Computed values

- bare NiO(100), reaction Ni* + CH3OH(g) → Ni(OCH3)* + H* (on O) at a top Ni atom (originally bonded to 5 O), 1.38 nm² cell: rev-vdW-DF2//r2SCAN+rVV10 (remark: not checked against measurements) reaction energy of the ligand's uptake 0.14 eV
- (100)-oriented HfF₄ surface, reaction Hf(NMe2)2* + F* + Ga(NMe2)3(g) → Hf(NMe2)3* + GaF(NMe2)2(g) at a top Hf atom (originally bonded to 6 F), 1.52 nm² surface cell: HSE06-D3(BJ)//r2SCAN+rVV10 (remark: not checked against measurements; a state may be metastable) reaction energy of the ligand's uptake 1.41 eV
- (011̄2)-oriented InF₃ surface, reaction In* + F* + Hhfac(g) → In(hfac)* + HF(g) at a top In atom (originally bonded to 6 F), 1.17 nm² surface cell: HSE06-D3(BJ)//r2SCAN+rVV10 (remark: not checked against measurements) reaction energy of the ligand's uptake -0.34 eV
- a-HfF₄, reaction Hf(OCH3)* + F* + CH3OH(g) → Hf(OCH3)2* + HF(g) at a top Hf atom (originally bonded to 6 F), 1.39 nm² surface cell: rev-vdW-DF2//r2SCAN+rVV10 (remark: not checked against measurements; one site of one small amorphous model) reaction energy of the ligand's uptake 0.05 eV
- α-AlF₃(011̄2) with a single AlF₃ ad-unit, reaction Al(SCH3)* + F* + CH3SH(g) → Al(SCH3)2* + HF(g) at the added Al atom (originally bonded to 5 F), 1.92 nm² surface cell: rev-vdW-DF2//r2SCAN+rVV10 (remark: not checked against measurements) reaction energy of the ligand's uptake 0.46 eV
- a-HfO₂ surface, F surface density 6.7 nm⁻², reaction Hf(acac)3* + F* + Hacac(g) → Hf(acac)4* + HF(g) at a top Hf atom (originally bonded to 5 F and 1 O), 1.19 nm² surface cell: RPBE//r2SCAN+rVV10 (remark: not checked against measurements; a state may be metastable; crowded by its periodic images; one patch of a glass that a learned potential made; the surface is metastable, as it has a lower form) reaction energy of the ligand's uptake 1.64 eV
- β-phase ZrF₄(100) with a single added ZrF₄ unit, reaction Zr* + PMe3(g) → Zr(PMe3)* at the added Zr atom (originally bonded to 6 F), 1.54 nm² surface cell: rev-vdW-DF2//r2SCAN+rVV10 (remark: not checked against measurements; a state may be metastable) reaction energy of the ligand's uptake -1.30 eV
- a-HfOF₂, reaction Hf(CH3)3* + F* + Al(CH3)3(g) → Hf(CH3)4* + AlF(CH3)2(g) at a top Hf atom (originally bonded to 6 F), 1.39 nm² surface cell: rev-vdW-DF2//r2SCAN+rVV10 (remark: not checked against measurements; one site of one small amorphous model) reaction energy of the ligand's uptake 0.48 eV
- (001)-oriented SnF₄ surface, reaction SnCl2* + F* + SiCl4(g) → SnCl3* + SiFCl3(g) at a top Sn atom (originally bonded to 6 F), 1.65 nm² surface cell: rev-vdW-DF2//r2SCAN+rVV10 (remark: not checked against measurements; a state may be metastable) reaction energy of the ligand's uptake -0.13 eV
- fluorinated monoclinic ZrO2(-111), with 18.0 F per nm², reaction Zr* + F* + Zn(C2H5)2(g) → Zr(C2H5)* + ZnF(C2H5)(g) at a top Zr atom (originally bonded to already come out onto the surface, 6.4 Å from its site, and has 6 F), in a rebuilt form of the surface, 1.33 nm² cell: HSE06-D3(BJ)//r2SCAN+rVV10 (remark: not checked against measurements; includes a rearrangement of the surface; the surface has many rebuilt forms, and lower ones may exist; the surface is metastable, as it has a lower form) reaction energy of the ligand's uptake 1.20 eV
- bare bixbyite Y2O3(111), reaction Y(hfac)2* + Hhfac(g) → Y(hfac)3* + H* (on O) at a top Y atom (originally bonded to 5 O), 1.94 nm² cell: rev-vdW-DF2//r2SCAN+rVV10 (remark: not checked against measurements; a state may be metastable) reaction energy of the ligand's uptake -2.21 eV
- surface-fluorinated α-Al₂O₃(0001), 10.2 F nm⁻², reaction Al* + F* + SiBr4(g) → AlBr* + SiFBr3(g) at a top Al atom (originally bonded to 3 F and 3 O), for a reconstructed variant of the surface, lateral cell area 1.37 nm²: RPBE//r2SCAN+rVV10 (remark: not checked against measurements; the starting site has a lower form; the surface has many rebuilt forms, and lower ones may exist) reaction energy of the ligand's uptake -0.12 eV
- bare (1̄11) surface of monoclinic HfO₂, reaction Hf(acnac)2* + Hacnac(g) → Hf(acnac)3* + H* (on O) (acnac = 4-iminopent-2-en-2-olate) at a top Hf atom (originally bonded to 6 O), 1.31 nm² surface cell: HSE06-D3(BJ)//r2SCAN+rVV10 (remark: not checked against measurements; a state may be metastable; crowded by its periodic images; the last uptake includes an O atom's return to its site) reaction energy of the ligand's uptake -0.55 eV
- 5-fold site on the ScF₃(100) surface, reaction ScI2* + F* + HI(g) → ScI3* + HF(g) at a top Sc atom (originally bonded to 5 F), 1.62 nm² surface cell: RPBE//r2SCAN+rVV10 (remark: not checked against measurements; a state may be metastable) reaction energy of the ligand's uptake 1.45 eV
- (101̄4)-oriented CoCl₂ surface, reaction Co(NMe3)* + NMe3(g) → Co(NMe3)2* at a top Co atom (originally bonded to 5 Cl), 1.49 nm² surface cell: HSE06-D3(BJ)//r2SCAN+rVV10 (remark: not checked against measurements) reaction energy of the ligand's uptake -0.24 eV
- ZnF2(110), reaction ZnBr* + F* + SiBr4(g) → ZnBr2* + SiFBr3(g) at a top Zn atom (originally bonded to 5 F), 1.65 nm² cell: RPBE//r2SCAN+rVV10 (remark: not checked against measurements) reaction energy of the ligand's uptake -0.42 eV
- (101̄4)-oriented MgCl₂ surface, reaction Mg(acac)* + Cl* + Hacac(g) → Mg(acac)2* + HCl(g) at a top Mg atom (originally bonded to 5 Cl), 1.56 nm² surface cell: ωB97M-V//r2SCAN+rVV10 (remark: not checked against measurements) reaction energy of the ligand's uptake -0.35 eV
- bare bixbyite In2O3(111), reaction In(acac)2* + Hacac(g) → In(acac)3* + H* (on O) at a top In atom (originally bonded to 5 O), 1.78 nm² cell: ωB97M-V//r2SCAN+rVV10 (remark: not checked against measurements; a state may be metastable; crowded by its periodic images) reaction energy of the ligand's uptake -1.21 eV
- a-SiO₂ surface, F surface density 4.1 nm⁻², reaction Si* + F* + C2H6(g) → Si(C2H5)* + HF(g) at a top Si atom (originally bonded to 3 O and 1 F), 1.45 nm² surface cell: RPBE//r2SCAN+rVV10 (remark: not checked against measurements; one patch of a glass that a learned potential made) reaction energy of the ligand's uptake 1.44 eV
- fluorinated ZnO(101̄0) in the wurtzite structure, 11.9×10¹⁴ F/cm², reaction Zn* + F* + SiH4(g) → ZnH* + SiH3F(g) at a top Zn atom (originally bonded to 4 F and 1 O), 1.34 nm² surface cell: r2SCAN+rVV10 (remark: not checked against measurements; a state may be metastable; the surface is metastable, as it has a lower form) reaction energy of the ligand's uptake -0.06 eV
- adsorbate-free anatase TiO₂(101), reaction Ti* + Hacac(g) → Ti(acac)* + H* (on O) at a top Ti atom (originally bonded to 5 O), 1.55 nm² surface cell: HSE06-D3(BJ)//r2SCAN+rVV10 (remark: not checked against measurements) reaction energy of the ligand's uptake -1.49 eV
- (110)-oriented MgF₂ surface, reaction Mg(CH3)* + F* + CH4(g) → Mg(CH3)2* + HF(g) at a top Mg atom (originally bonded to 5 F), 1.58 nm² surface cell: rev-vdW-DF2//r2SCAN+rVV10 (remark: not checked against measurements; a state may be metastable) reaction energy of the ligand's uptake 3.57 eV
- fluorinated β-Ga2O3(010), with 11.6 F per nm², reaction GaCl* + F* + SiCl4(g) → GaCl2* + SiFCl3(g) at a top Ga atom (originally bonded to 3 F and 2 O), 1.37 nm² cell: r2SCAN+rVV10 (remark: not checked against measurements; a state may be metastable; the surface is metastable, as it has a lower form) reaction energy of the ligand's uptake -0.54 eV
- (111)-oriented CaF₂ surface, reaction Ca(acac)* + F* + Sn(acac)2(g) → Ca(acac)2* + SnF(acac)(g) at a top Ca atom (originally bonded to 7 F), 1.52 nm² surface cell: HSE06-D3(BJ)//r2SCAN+rVV10 (remark: not checked against measurements; crowded by its periodic images) reaction energy of the ligand's uptake 0.05 eV
- (010)-oriented YF₃ surface, reaction Y(acac)* + F* + Hacac(g) → Y(acac)2* + HF(g) at a top Y atom (originally bonded to 8 F), 1.66 nm² surface cell: RPBE//r2SCAN+rVV10 (remark: not checked against measurements; a state may be metastable) reaction energy of the ligand's uptake 1.21 eV
- amorphous AlOF, reaction Al(NMe2)* + F* + HNMe2(g) → Al(NMe2)2* + HF(g) at a top Al atom (originally bonded to 4 F and 2 O), in a rebuilt form of the surface, 1.39 nm² cell: HSE06-D3(BJ)//r2SCAN+rVV10 (remark: not checked against measurements; one site of one small amorphous model) reaction energy of the ligand's uptake 0.83 eV